Calculated properties

According to DFT-r2SCAN, F_i in MnP-type iridium monosilicide (Pnma, No. 62) (remark: with the framework broken) has a binding energy of a single interstitial F atom of -0.02 eV. According to r2SCAN+rVV10, the (114) surface of TiV2Mo (Immm) has a work function of 4.09 eV.